crystal, symmetry, system, method, result
HfTiW2Si4, Pmmm, -, LDA, density of states N(E) averaged over approximately E_F ± 0.2 eV 0.554 states/eV per atom
Pd₃In, #221, "(110) biaxial strain, ε = +3.6%", rSCAN, density of states N(E) averaged over approximately E_F ± 0.2 eV 0.730 states/eV per atom; Fermi velocity averaged over the Fermi surface 3.828 10⁵ m/s; energy difference ΔE with respect to the unstrained lattice 27.79 meV atom⁻¹; direction-averaged in-plane stress σ_ip (positive for tension) 7.509 GPa
TaGeW₂Si₂, #38, at p = 10 GPa, GGA-PBEsol, density of states N(E) averaged over approximately E_F ± 0.2 eV 0.560 states/eV per atom
Co₂NiPd, #11, -, r²SCAN, density of states N(E) averaged over approximately E_F ± 0.2 eV 0.971 states/eV per atom; spin polarisation near the Fermi level -72.92 %; maximum site-projected spin moment 2.043 μB
IrCu5, P4/mmm, -, BLYP, density of states N(E) averaged over approximately E_F ± 0.2 eV 0.620 states/eV per atom
CdSn₂Te₃, #139, -, GGA-PBEsol, density of states N(E) averaged over approximately E_F ± 0.2 eV 0.201 states/eV per atom
In₃Se₄, #166, at p = 4 GPa, HSE06+D3(BJ), density of states N(E) averaged over approximately E_F ± 0.2 eV 0.144 states/eV per atom
MoW₆, #12, at p = 3 GPa, r²SCAN, density of states N(E) averaged over approximately E_F ± 0.2 eV 0.418 states/eV per atom
ZrPd₂Cu, #139, -, r²SCAN, density of states N(E) averaged over approximately E_F ± 0.2 eV 0.386 states/eV per atom; Fermi velocity averaged over the Fermi surface 5.293 10⁵ m/s
Ta2MoS4Se2, P-6m2, +3% biaxial strain in the (0001) plane, HSE, density of states N(E) averaged over approximately E_F ± 0.2 eV 0.415 states/eV per atom
UIrGa5, P4/mmm, +0.5% uniaxial strain along [100], TM, density of states N(E) averaged over approximately E_F ± 0.2 eV 0.502 states/eV per atom
ScIrCoGe, #216, at p = 10 GPa, r²SCAN, density of states N(E) averaged over approximately E_F ± 0.2 eV 0.276 states/eV per atom; Fermi velocity averaged over the Fermi surface 5.319 10⁵ m/s; spin polarisation near the Fermi level 86.28 %; maximum site-projected spin moment 1.233 μB